stannous selenide, isolated sheet
functional: HSE06@PBE
electron affinity: 3.21 eV

GeSb2Te4, sheet
functional: HSE03
remark: doubtful
electron affinity: 4.05 eV

CrCl3, sheet
functional: PBE
electron affinity: 4.93 eV

BiSbTe$_3$, isolated sheet
functional: LDA
remark: doubtful
electron affinity: 3.97 eV